Calculated properties

- clean Cu(111), C atom (in C2H6In; bonded to 3 H and In; one of 2 alike) of the adsorbed product of the step InMe3 → InMe2* + Me*, adsorbate coverage of 1.14 per nm²: r²SCAN on r²SCAN+rVV10 geometries (remark: the product may have lower forms) net Bader charge of the carbon atom in the ground state -0.37 e, final-state partial charge on C from Bader analysis, including the charge of the core hole -1.22 e, Bader electron gain ΔN of the adsorbate in response to core ionization (overestimates the transferred charge) 0.63, max–min spread in initial-state C 1s chemical shifts among like atoms 0.06 eV
- (101) surface of α-cristobalite SiO2 with Si-CH3 groups at a coverage of 4.9 nm⁻², surface C atom (bonded to 2 H and Si, and to C of the adsorbate; 0.5 Å below the adsorbate-free surface's top heavy atom) beside reacted CF2 (turned into CHF2 (with H from the slab, on C)), adsorbate coverage of 0.61 per nm²: r²SCAN on r²SCAN+rVV10 geometries (remark: other products may be lower) net Bader charge of the carbon atom in the ground state -0.69 e, final-state partial charge on C from Bader analysis, including the charge of the core hole -1.37 e